First-principles data

Formula	System	Theory	Remark	Average first-shell distance around molybdenum [Å]	Shortest bond length around Mo [Å]	Maximum nearest-neighbour distance of Mo [Å]	Displacement of the Mo atom from its ideal lattice site [Å]	Total spin moment per impurity [μ_B]	Mean nearest-neighbour distance at the substitution site in the pristine host [Å]
Zn<sub>2</sub>SnO<sub>4</sub> (P<sub>4122</sub>) with a 3.12% Mo fraction on the Zn sublattice (7.7×10²⁰ cm⁻³)	periodic array of neutral dopants, site beside 6 O, at the undoped r2SCAN lattice, site symmetry 2	r²SCAN	not checked against measurements	2.120	2.094	2.147	0.07	3.01	2.123